DFT results

1. SnSi5C6 (P3m1), -1.5% uniaxial strain along [11-20]: GFN1-xTB (tight binding) (remark: doubtful) average electron effective mass 0.83 m0
2. WMo3S4Te4 (Pm, #6): MS2 (remark: doubtful) average electron effective mass 0.62 m0
3. ordered SrS0.25Se0.75 (R-3m, #166), ε = +1% along [11-20], all other strain components zero: PBE (remark: doubtful: the result may have an error that comes from the set-up or the analysis) average electron effective mass 0.41 m0
4. Sn3N4 (P31c, #159): PBEsol (remark: doubtful: the gap is so narrow that the bands may be inverted) average electron effective mass 0.09 m0
5. CuAlCl4 (P2/m), +2.4% uniaxial strain along [100], other dimensions held: PBE+D4 average electron effective mass 0.48 m0
6. ZnGaAlSe4 (I-4, #82): LDA average electron effective mass 0.15 m0
7. ordered In1.5Ga0.5O3 (R3, #146): r²SCAN+rVV10 average electron effective mass 0.20 m0
8. Ge3Si3N8 (Pm), +1% uniaxial strain along [001], other dimensions held: PBEsol average electron effective mass 0.37 m0
9. sinoite (Si2N2O), (010) plane strained biaxially by -1.5%: PBE+D3(BJ) average electron effective mass 0.88 m0
10. delafossite CuInO2, (10-10) plane strained biaxially by +0.5%: PBEsol average electron effective mass 0.48 m0
11. HfSiO4 (P-6m2, #187), (0001) plane strained biaxially by -4.5%: AM05 average electron effective mass 0.70 m0
12. Sc2AlGaSiO8 (Cm, #8), (010) plane strained biaxially by -1%: PBEsol average electron effective mass 0.88 m0
13. ordered Sn0.0625Ge0.0625Si0.875 (P-42m, #111): WC (remark: doubtful: the gap is so narrow that the bands may be inverted) average electron effective mass 0.27 m0
14. Sr2ZrHfO6 (I4/m, #87): vdW-DF-C09 average electron effective mass 0.66 m0
15. KAgO (I4/mmm, #139), applied [110]–[001] shear of +1.5%: PBEsol average electron effective mass 0.55 m0
16. Ca2PbSnF8 (P4mm, #99): LDA average electron effective mass 0.64 m0
17. Ba2SrHf3O9 (P4/mmm, #123): revPBE average electron effective mass 0.48 m0
18. ordered GaSe0.5S0.5 (P-6m2, #187), -2% [1-100] uniaxial strain: optB88-vdW average electron effective mass 0.16 m0
19. Li2SnF6 (P-31m, #162), +1% [11-20] uniaxial strain: PBEsol average electron effective mass 0.79 m0
20. LuYTa2O8 (P2, #3): PBE average electron effective mass 1.89 m0
21. IF3 (Cmc21), +3% shear strain between [001] and [010]: rev-vdW-DF2 average electron effective mass 3.01 m0
22. P2O3 (Fd-3m, #227): r²SCAN+D3(BJ) average electron effective mass 2.72 m0
23. LiCrF4 (I4_1/amd, #141): PBE+U average electron effective mass 2.37 m0
24. cubic RbCdF3 (Pm-3m), +0.75% shear strain between [001] and [110]: PBE average electron effective mass 0.43 m0
25. NaLi7O4 (Cm), +0.5% biaxial strain in the (010) plane: PBE average electron effective mass 0.66 m0
26. Y6ScInN8 (P2/m), -0.5% biaxial strain in the (001) plane: optB88-vdW average electron effective mass 0.24 m0
27. Sn2GeSi3N8 (Pm, #6), (001) biaxial strain, ε∥ = -3%, ε⊥ = 0: PBEsol average electron effective mass 0.36 m0
28. cubic Cs3Sb (Fm-3m, #225): mBJ average electron effective mass 0.48 m0
29. GaAlBN3 (P3m1): PBEsol average electron effective mass 0.40 m0
30. ScAlGa2N4 (Pm, #6): PBEsol average electron effective mass 0.26 m0
31. SnSiGeO6 (P1, #1): r2SCAN average electron effective mass 0.48 m0
32. RuO4 (C2/c, #15), -1.6% [001] uniaxial strain: r²SCAN+D3(BJ) average electron effective mass 2.28 m0